compound; system; theory; remark; result
free-standing Hf₀.₅Zr₀.₅O₂ slab (parent phase: polar orthorhombic Pca21, orientation: (101), cation layers: 8); c is the polar axis, cation planes alternate between Hf and Zr, per 1×2 cell of 74 Å²: 1 × F⁻ addition on the positive surface, 1 × O-to-F exchange on the negative surface; r2SCAN+rVV10; "the same calculation in HSE06 missed its lab check; the k-mesh can miss a band edge"; "ionisation energy (from the bulk band edge, polarization's positive face) 7.10 eV; ionisation energy (from the bulk band edge, polarization's negative face) 7.65 eV"
free-standing HfO₂ slab (parent phase: polar orthorhombic Pca21, orientation: (111), cation layers: 2); polar along c, F⁻ addition (positive face) paired with O-to-F exchange (negative face), 1 of each per cell, in-plane area 45 Å²; HSE06 on r2SCAN+rVV10 geometries; "not checked against measurements; the k-mesh can miss a band edge"; "ionisation energy (polarization's positive face) 8.41 eV; ionisation energy (polarization's negative face) 7.73 eV; electron affinity (polarization's positive face) 2.72 eV; electron affinity (polarization's negative face) 2.04 eV; computed band gap (counting any surface states) 5.69 eV"